Computed values

Compound & Space group & System & Functional & Remark & Formation energy per atom [eV/atom] & observed \\
\hline
Zn₂PdNb & P4/mmm, tetragonal & - & rMS-RPBEl & doubtful: it includes the strain energy of another functional's geometry & -0.29 & - \\
Ru₃Ni₃Co₂Ge₂Si₆ & P1, triclinic & - & PBEsol & - & -0.57 & - \\
Sr2Ni3 & Cmce & - & r2SCAN & - & 0.04 & - \\
Rh2Sn & Pnma & - & PBEsol & - & -0.38 & - \\
IrMgP & P-62m, hexagonal & - & SevenNet-l3i5 (machine-learned potential) & doubtful: it relaxed to a cell whose proportions differ from the given one's by over 8% & -0.66 & - \\
Rh₄Sc₃YTe₄ & P-43m, cubic & - & SCAN & doubtful: it includes the strain energy of another functional's geometry & -1.25 & - \\
Rh₂LaP₂ & I4/mmm, tetragonal & - & PET-OMAD-S (machine-learned potential) & - & -1.18 & - \\
Ni₅Pd₂CoFe & Cm, monoclinic & - & HSE06 & - & -0.21 & - \\
IrTiO₄ & Pmn2₁, orthorhombic & - & r2SCAN & - & -2.09 & - \\
TcCaF₆ & Fm-3m, cubic & - & LDA & - & -2.93 & - \\
Pt₄Pd₄Si₃Ge & I4mm, tetragonal & - & SOGGA & - & -0.66 & - \\
Cd4LaZn & Pmma & - & MS-B86bl & doubtful: it includes the strain energy of another functional's geometry & -0.26 & - \\
Y₂GeCl₂ & R-3m, rhombohedral & nanosheet, 1 layer & vdW-DF2 & - & -1.80 & - \\
GaInZn₂Ag₂S₆ & P1, triclinic & - & LDA & - & -0.64 & - \\
red copper oxide & Cmcm, orthorhombic & - & MACE-MPA-0 (machine-learned potential) & - & -0.41 & Cu2O (cuprite, Pn-3m): formation enthalpy = -168.6 kJ/mol (298 K) \\
ordered Cd₀.₅Zn₀.₅S & P-4m2, tetragonal & - & PET-OMat-S (machine-learned potential) & - & -0.72 & - \\
dilead silicate & Pnma, orthorhombic & - & WC & doubtful: it includes the strain energy of another functional's geometry & -1.87 & Pb2SiO4 (phase not stated): formation enthalpy = -1363.1 kJ/mol (298 K) \\
CrTa₂Se₆ & C2/m, monoclinic & nanosheet, 1 layer & rVV10 & - & -0.54 & - \\
CaScCuSe3 & P21/m & - & r²SCAN+D3(BJ) & - & -1.67 & - \\
permingeatite (Cu₃SbSe₄) & - & - & PBEsol & - & -0.16 & formation enthalpy = -178.6 kJ/mol (298 K, EMF) \\
In₂Au₃Pt & C2/m, monoclinic & - & PBEsol & - & -0.19 & - \\
Al₂Mg₃Co₆Si & Immm, orthorhombic & - & SevenNet-l3i5 (machine-learned potential) & - & -0.30 & - \\
Sn₂Pb₄S₂TeSe₃ & Amm2, orthorhombic & - & r2SCAN & - & -0.51 & - \\
V₃K₂RbCl₁₈ & Imm2, orthorhombic & - & PBEsol & - & -1.29 & - \\